According to r²SCAN, Ba2Mn2P2N (No. 12) has a ⟨μ_spin(Mn)⟩ including induced moments of 3.67 μ_B.

According to r2SCAN+U, Li2CuO2 (Immm) has a ⟨μ_spin(Cu)⟩ including induced moments of 1 μ_B.

At the r²SCAN level, K2CrH5 (potassium chromium hydride) (No. 123) shows a ⟨μ_spin(Cr)⟩ including induced moments of 3.03 μ_B.

At the r2SCAN+U level, FeSc2SnO6 (P1) shows a ⟨μ_spin(Fe)⟩ including induced moments of 4 μ_B.

According to r²SCAN, Ag3RuCl8 (C222) has a ⟨μ_spin(Ru)⟩ including induced moments of 2.25 μ_B.

According to r2SCAN+U+rVV10, Cs2CrCl6 (cesium chromium chloride) (No. 186) has a ⟨μ_spin(Cr)⟩ including induced moments of 2 μ_B.

At the r²SCAN level, CsLuMnO3 (cesium lutetium manganese oxide) (No. 63) shows a ⟨μ_spin(Mn)⟩ including induced moments of 4.92 μ_B.

At the r2SCAN+U level, LiMnTiO4 (lithium manganese titanium oxide) (No. 15) shows a ⟨μ_spin(Mn)⟩ including induced moments of 4 μ_B.